[HSE06] Mg5Ge2N6 [Pmma], temperature: 300: largest eigenvalue of the κ_l tensor at 300 K (HSE06 + BTE) = 27.43 W/(m·K), isotropic average of κ_l at 300 K in the absence of isotopic disorder (HSE06 Boltzmann transport calculation) = 14.91 W/(m·K), 4-phonon scattering normalised by total scattering for heat-transporting modes at 300 K (phonon Boltzmann equation, HSE06 hybrid DFT) = 7.0 %, MFP below which phonons contribute 50% of κ_lat at 300 K (HSE06, BTE) = 27.0 nm, lattice thermal conductivity κ_a at 300 K (Boltzmann transport, HSE06 hybrid functional) = 7.45 W/(m·K), HSE06 phonon thermal conductivity in the b direction at 300 K from Boltzmann transport theory = 27.43 W/(m·K)